At the r²SCAN level, ordered Mg₀.₂₅Zn₀.₇₅O (Pm3̄m) (remark: doubtful: it includes the strain energy of another functional's geometry) shows an enthalpy of mixing ΔH_mix from the Fm3̄m end members MgO and ZnO of -4.172 meV atom⁻¹.

According to SevenNet-l3i5+D3(BJ) (machine-learned potential), ordered Mg₀.₅Zn₀.₅O (P4/mmm) has an enthalpy of mixing ΔH_mix from the Fm3̄m end members MgO and ZnO of -1.649 meV atom⁻¹.